Computed values

harmonic transition-state theory on rev-vdW-DF2 predicts that RhF6* + SiCl3* → RhF5* + SiCl3F* on Si-terminated RhSi(011) (MnP-type, b < a < c) (remark: this method missed its lab check on barriers; no saddle, as the path falls straight to the products; further bonds break past the saddle) has a base-10 logarithm of the per-site forward rate constant in s⁻¹ at 200 °C and unit coverages of 3.0, a base-10 logarithm of the per-site forward rate constant in s⁻¹ at 300 °C and unit coverages of 4.5, a base-10 logarithm of the per-site forward rate constant in s⁻¹ at 400 °C and unit coverages of 5.6 and a log10 of the reverse rate constant in s⁻¹ at 300 °C, per site at unit coverages of -9.6.
r2SCAN meta-GGA predicts that a Si dangling bond (backed by two Si and one O) with added Cl near the interface of HfO2 on Si(001) (0.5 Å into the Si from interface 1, the upper (001) face of Si against HfO2) (remark: one site in one model; the site was built around H, so may be tight; a lower structure may be missing; the passivant also bonds to other atoms; not checked against measurements) has a Cl binding energy at fixed charge state q = 0 (free-atom reference, positive = bound) of 3.97 eV, an E_bind (isolated Cl atom reference, EF = E_VBM(Si), > 0 if bound) of 3.97 eV, an energy required to remove Cl as a free atom with EF at the center of the Si bandgap of 3.97 eV and a binding energy relative to an isolated Cl atom with the Fermi level at the Si conduction band minimum (positive = bound) of 3.97 eV.
r2SCAN+rVV10 with HSE06 band edges gives a N interstitial defect (N(i)) in 3R-molybdenum disulfide (remark: a lower state may be missing; a charge may not be stable) a (+/0) donor level above the valence band of 0.02 eV and a (+/0) donor level below the conduction band of 1.41 eV.
HISS predicts that a Rh interstitial defect (Rh(i)) in β-silicon nitride (μ_tot(q = +2) = 1 μB, μ_tot(q = +1) = 2 μB) (remark: a lower electronic state was found; such values missed their lab check) has a reorganization energy in charge state +2, from the optimized geometry of charge state +1 of 0.98 eV, a HR factor, q = +2, starting at the q = +1 geometry of 16, an energy of the effective phonon mode at charge +2, 1D configuration coordinate for the +2/+1 transition of 54 meV, a reorganization energy in charge state +1, from the optimized geometry of charge state +2 of 1.07 eV, a HR factor, q = +1, starting at the q = +2 geometry of 18 and an energy of the effective phonon mode at charge +1, 1D configuration coordinate for the +2/+1 transition of 51 meV.
transition-state theory on optB88-vdW//r2SCAN+rVV10 gives the reaction HfCp(NMe2)3 → C11H22HfN3* + H* (by C-H scission; HfCp(NMe2)3 = (cyclopentadienyl)tris(dimethylamido)hafnium) at a full inhibitor layer of 1,2,4-triazole (bound by triazole → C2H2N3* + ½ H2; 5.4 per nm²), less one molecule per cell, on bare Cu(111) (1.48 nm² cell, gas at 10 Pa) (remark: not checked against measurements; assumes that the H is carried off; the inhibitors move aside, over an unknown barrier; with estimated vibrations) a log10(r_net / s⁻¹) per site at 150 °C, competing reactions neglected of 3.8, a log10(r_net / s⁻¹) per site at 250 °C, competing reactions neglected of 4.0 and a log10(r_net / s⁻¹) per site at 350 °C, competing reactions neglected of 3.5.
r2SCAN+rVV10 gives the etch step (*O)3Si(OH) + HF(g) → (*O)2SiF(OH) + *OH (HF breaking the Si-O back bond, with a neighbouring group of the surface as the proton's relay) on non-crystalline SiO2 with free OH at an areal density of 1.4 nm⁻² (initial coordination shell of the reacting Si: 4 O at 1.62, 1.63, 1.65 and 1.66 Å, scissile bond 1.63 Å, supercell area 1.45 nm²) (remark: one patch of a glass that a learned potential made; one site of one small amorphous model; the surface is metastable, as it has a lower form) an E_HOMO − E_vac of the slab before reaction of -8.00 eV and a slab LUMO energy vs. vacuum before the reaction step of -2.21 eV.
r2SCAN meta-GGA gives Fe substituting for C (Fe(C)) in 4H-silicon carbide (4H phase, quasicubic C site, charge-neutral, Fe displaced into an interstitial–vacancy-like configuration) a Fe–Si distance for the 3 nearest Si atoms among the neighbors of Fe and of its initial site of 2.05 Å, a Fe–Si stretching force constant for the 3 nearest Si atoms among the neighbors of Fe and of its initial site of 16.0 eV/Å², a distance r(Fe–C) to the nearest C (counting atoms neighbouring Fe or its initial position) of 2.25 Å, a Fe–C stretching force constant for the nearest C among the neighbors of Fe and of its initial site of 2.7 eV/Å², a distance r(Fe–C) for the 2nd to 3rd nearest of the C atoms adjacent to Fe or to its site before relaxation of 2.27 Å and a Fe–C bond-stretching force constant k (2nd–3rd closest C among the neighbours of Fe and of its original site) of 2.4 eV/Å².
rev-vdW-DF2 predicts that Pt_6 cluster on the clean MgO(100) surface (without surface reaction) (remark: the same calculation in r2SCAN+rVV10 missed its lab check; the flat form isn't level) has an energy of the heaped or upright form less the flat-lying form of -2.06 eV.
HSE06 hybrid DFT gives Mo substituting for Al (Mo(Al)) in Al7BN8 (Cm, no. 8) (ordered compound, not a random alloy, Wyckoff site 4b, 4 × N at d_avg = 1.90 Å) a Mo–N nearest-neighbour bond length for charge +3 of 1.79 Å, a Mo off-site displacement, q = +3 of 0.14 Å, a Mo–N nearest-neighbour bond length for charge +2 of 1.80 Å, a Mo off-site displacement, q = +2 of 0.14 Å, a Mo–N nearest-neighbour bond length for charge +1 of 1.92 Å and a Mo off-site displacement, q = +1 of 0.18 Å.
rev-vdW-DF2 gives CCHCHCCHC adsorbed on Rh(111) precovered with 4.0 CO per nm² (1.01 nm² cell) a Bader net charge Q_ads of -0.62 e, a work function shift upon adsorption of -0.77 eV and a maximum harmonic vibrational wavenumber of the adsorbate of 3068 cm-1.
HSE06 on r2SCAN geometries predicts that an O atom (bonded to 4 In at 2.13 to 2.29 Å) in amorphous In2O3 (defect-free, quenched sample 3) (remark: such values missed their lab check; a learned potential made the glass) has a nuclear quadrupole coupling constant C_Q of ¹⁷O of -2.20 MHz.
rev-vdW-DF2//r2SCAN+rVV10 gives the removal of one surface atom as H2O(g) on rearranged F-containing amorphous Al2O3 after adsorption of 1.8 HF/nm² (1.11 nm² surface cell) (remark: not checked against measurements; a rebuilt layer, which a real surface needn't reach; an upper bound; one patch of a glass that a learned potential made) a minimum removal energy over the sites sampled, any ligands coming from the surface of 1.53 eV.
r2SCAN ΔSCF predicts that a Ga atom (neighbours O at 1.84, 1.84 and 1.87 Å; H at 1.55 Å; nearest metal Ga at 3.11 Å; 1.55 Å from the defect) at interstitial H (charge -1; as H on metal; nearest metals Ga at 1.5 Å, In at 1.9 Å, In at 3.1 Å, Ga at 3.2 Å and Ga at 3.2 Å) in indium gallium oxide (amorphous, 1 In per 1 Ga) (remark: not checked against measurements; a learned potential made the glass; usually not the lowest form at this charge; without the cell's charged background, about 0.2 eV higher per unit of positive charge) has a Ga 2p BE shift vs. mean Ga BE of the defect-free film of -0.25 eV.
HSE06 on r2SCAN geometries predicts that interstitial H at the As core of the 90° Shockley partial in GaAs (F-43m) (Burgers vector 1/6⟨112⟩, line along ⟨110⟩, glide plane (111), core structure: glide set, with the double-period reconstruction, one defect per 16.0 Å of line) (remark: not checked against measurements) has a most stable charge state at the dislocation core with the Fermi level at mid-gap of -1 e, an equilibrium charge state q in the bulk for EF = E_VBM + Eg/2 of 1 e and an ε(+1/-1) − E_VBM in the bulk of 0.91 eV.
rev-vdW-DF2 predicts that NH3 adsorbed on Si-terminated ZrSi2(021) (axes c < a < b) (remark: this method missed its lab check on binding energies) has a harmonic free energy of adsorption at 10 Pa and 200 °C of 0.22 eV, a harmonic free energy of adsorption at 10 Pa and 300 °C of 0.45 eV and a harmonic free energy of adsorption at 10 Pa and 400 °C of 0.68 eV.
r2SCAN meta-GGA gives a Ga atom (bonded to 4 O at 1.82 to 1.87 Å) (the higher in coupling of 2 such) in indium gallium oxide (amorphous, 1 In per 5 Ga) (defect-free, melt-quenched sample 1) (remark: such values missed their lab check; a learned potential made the glass) a C_Q (e²qQ/h) of ⁷¹Ga of 7.2 MHz and an EFG tensor asymmetry of 0.76.
PBE0-D3(BJ)//ωB97X-D3(BJ) gives the gas-phase dissociative electron attachment e⁻ + MoMe(CO) → Mo(CO)⁻ + CH3 (remark: not checked against measurements; a ground state's spin is unsure) a thermochemical threshold Eth(0 K) of 1.80 eV.
rev-vdW-DF2//r2SCAN+rVV10 gives the reaction MoOCl4 → MoOCl3* + Cl* at a full inhibitor layer of aniline (bound by aniline → C6H6N* + ½ H2; 2.6 per nm²), less one molecule per cell, on clean (110) facet of Mo (1.54 nm² supercell) (remark: not checked against measurements) an ETS relative to the separated reactants of -5.33 eV and an activation barrier from the adsorbed state of 0.22 eV.
HSE06 on r2SCAN geometries predicts that an O atom (bonded to 3 In and 1 Ga; 3.78 Å from the defect) at interstitial H (charge -1; as H on metal; nearest metals In at 1.8 Å, In at 2.1 Å, Ga at 2.9 Å, In at 3.0 Å and Ga at 3.4 Å) in amorphous 2:3:1 indium-gallium-zinc oxide (remark: such values missed their lab check; a learned potential made the glass; usually not the lowest form at this charge) has a nuclear quadrupole coupling constant C_Q of ¹⁷O of -2.46 MHz.
transition-state theory on r2SCAN-D4//PBE0-D3(BJ) gives the gas-phase reaction Si(NMe2)4 + HF → SiF(NMe2)3 + HNMe2 (remark: not checked against measurements; the barrier from the reactants' complex may be much higher) a log10 of the pseudo-first-order rate constant in s⁻¹ at 100 Pa of co-reactant and 200 °C of -0.4, a log10 of the pseudo-first-order rate constant in s⁻¹ at 100 Pa of co-reactant and 300 °C of 0.1 and a log10 of the pseudo-first-order rate constant in s⁻¹ at 100 Pa of co-reactant and 400 °C of 0.4.
r2SCAN on r2SCAN+rVV10 geometries predicts that a free-standing (111) slab of polar orthorhombic (Pca21) ZrO2 with 5 cation layers (polar axis c, in-plane lattice relaxed, with areas as cut, with 1 × (OH⁻ added on the positive face and H⁺ added on the negative face) per 46 Å² cell) (remark: not checked against measurements; sensitive to the arrangement of H) has a vacuum level difference between the polar faces (positive minus negative) of -0.04 eV.
HSE06 hybrid DFT gives interstitial O in amorphous Ga-Zn oxide (Ga:Zn = 1:5) (at a site where it rests at charge 0 as a peroxide ion, with O bonded to Ga at 1.93 Å, Zn at 2.03 Å, Zn at 2.18 Å, and O bonded to Zn at 2.07 Å, Ga at 2.25 Å) (remark: a learned potential made the glass; not checked against measurements, and a related check on crystals missed; a single hole may be bound too weakly; one site in one model) a (0/−) acceptor level below the conduction band of 1.11 eV, a (−/2−) double acceptor level below the conduction band of 1.35 eV, a (0/−) acceptor level above the valence band of 1.41 eV and a (−/2−) double acceptor level above the valence band of 1.18 eV.
rev-vdW-DF2 gives CH2 adsorbed on Ni(111) a Bader net charge Q_ads of -0.38 e, an adsorption-induced work function shift Δφ for a surface area of 0.85 nm² per adsorbate of -0.31 eV and a maximum harmonic vibrational wavenumber of the adsorbate of 2961 cm-1.
binary-encounter-Bethe (BEB) theory on Hartree-Fock orbitals with an ωB97M-V threshold predicts that gaseous La(SiH3)3 (name: tris(silyl)lanthanum) (remark: not checked against measurements; Hartree-Fock's electronic state may differ from DFT's) has a total electron-impact ionization cross section Q_ion(70 eV) of 20.0 Å², a total electron-impact ionization cross section Q_ion(100 eV) of 18.3 Å², a total electron-impact ionization cross section Q_ion(200 eV) of 13.3 Å², a total electron-impact ionization cross section Q_ion(500 eV) of 7.32 Å² and a total electron-impact ionization cross section Q_ion(1000 eV) of 4.32 Å².
binary-encounter-Bethe (BEB) theory on Hartree-Fock orbitals with an ωB97M-V threshold gives gaseous SiBr(OMe)2 (name: bromodimethoxosilicon) (remark: not checked against measurements) a ⟨σ_ion v⟩ for Maxwellian electrons at kT_e = 2 eV of 4.3e-16 m³/s, a ⟨σ_ion v⟩ for Maxwellian electrons at kT_e = 3 eV of 3.1e-15 m³/s, a ⟨σ_ion v⟩ for Maxwellian electrons at kT_e = 5 eV of 1.9e-14 m³/s and a ⟨σ_ion v⟩ for Maxwellian electrons at kT_e = 10 eV of 9.9e-14 m³/s.
ωB97M(2)//PBE0-D3(BJ) predicts that the gas-phase reaction WHF3 → WF2 + HF (remark: not checked against measurements) has an enthalpy of activation, ΔH‡, at T = 298 K for one step of 275.5 kJ mol⁻¹.
LAK on r2SCAN geometries gives an O atom (bonded to 2 In and 2 Zn; 3.12 Å from the defect) at interstitial H (charge -1; as a hydroxyl; nearest metals Zn at 2.5 Å, Ga at 2.7 Å, In at 2.9 Å, Ga at 3.3 Å and Ga at 3.6 Å) in InGaZnO4 (amorphous, low density, 5.24 g/cm³) (remark: such values missed their lab check; a learned potential made the glass; metals trap two of the electrons, and in HSE06 such forms are almost never as stable as charge +1; includes a lasting rearrangement of the glass) a nuclear quadrupole coupling constant C_Q of ¹⁷O of 1.96 MHz.
HSE06 on r2SCAN+rVV10 geometries gives centrosymmetric orthorhombic (Pbcn) HfO2 with Mg dopants on 3.12% of the metal sites and dopant-compensating vacancies on 1.56% of the O sites (coherent with the (001) plane of the polar phase at -2% biaxial strain, in its own most stable orientation, one SQS supercell (Hf31MgO63)) (remark: not checked against measurements) a calculated E_gap (counting any defect levels) of 5.52 eV.
PBE0-D3(BJ)/SMD//B3LYP-D4 predicts that the cleavage of the Ga–N bond by H2SO4 in water for the Ga(OH)2(H2O)-NHGa(OH)2(H2O) cluster model of GaN (with 3 extra waters treated explicitly, 1 mol L⁻¹ preassembled etchant, metal first coordinates the incoming group) (remark: this method missed its lab check; includes the metal's uptake of water; the metal may hold too few waters; forms with a further bridge, which can be much lower, were left out) has a Gibbs free energy of the reactant complex relative to the separated reactants at 25 °C of -46.8 kJ mol⁻¹, a ΔG(INT) relative to isolated reactants (bond unbroken, new metal-bound group other than H₂O, T = 25 °C) of -67.9 kJ mol⁻¹, a ΔG of TS2 vs. separated reactants (Ga–N cleavage, 25 °C) of -0.9 kJ mol⁻¹ and a product-complex free energy at 25 °C, referenced to the free reactants of -66.5 kJ mol⁻¹.
DFT-LDA gives lithium- and indium-codoped wurtzite ZnO, with 4.17% and 4.17% of cation sites occupied, respectively (zero pressure, one Zn44Li2In2O48 SQS) (remark: the same calculation in r2SCAN+rVV10 missed its lab check) a high-frequency dielectric constant perpendicular to the c axis of 5.11 and a high-frequency dielectric constant parallel to the c axis of 5.15.
HSE06 on r2SCAN geometries predicts that an O atom (bonded to 4 In; 3.90 Å from the defect) at an O vacancy holding two H (charge +2; as one H on metal and a hydroxyl; the missing O was bonded to 4 In; nearest metals In at 2.1 Å, In at 2.2 Å, In at 2.3 Å, In at 2.3 Å and In at 3.4 Å) in amorphous 10:1:1 indium-gallium-zinc oxide (remark: such values missed their lab check; a learned potential made the glass; the sign means little, as η is near 1) has a nuclear quadrupole coupling constant C_Q of ¹⁷O of 2.86 MHz.
RPBE predicts that LiNi2Si (Fm-3m) (remark: not checked against measurements) has an electron-phonon mass enhancement parameter λ of 0.277, an electron–phonon transport coupling parameter of 0.299 and a logarithmically averaged phonon energy ħω_log of 18.6 meV.